Computed values

r2SCAN gives Ca2 Ir1 N2 Ni1 in P4_2/mnm, no. 136 a states at the Fermi level of 0.38 per eV per atom.

r2SCAN gives P1 Sb1 Zr2 in P6_3/mmc, no. 194 a states at the Fermi level of 0.25 per eV per atom.

r2SCAN gives Ag1 Cr2 Pt9 in P4/mmm, no. 123 a states at the Fermi level of 1.14 per eV per atom.

r2SCAN predicts that B2 Mg2 Nb1 Rh5 in P4/mbm, no. 127 has a states at the Fermi level of 0.35 per eV per atom.

r2SCAN predicts that Fe6 Ga6 La1 in Immm, no. 71 has a states at the Fermi level of 0.61 per eV per atom.

r2SCAN predicts that As1 C2 V4 in Pnma, no. 62 has a states at the Fermi level of 0.53 per eV per atom.

r2SCAN gives Ca2PtIn3 in P63/mmc a states at the Fermi level of 0.31 per eV per atom.

r2SCAN predicts that Nb1 Zn16 in Cmcm, no. 63 has a states at the Fermi level of 0.21 per eV per atom.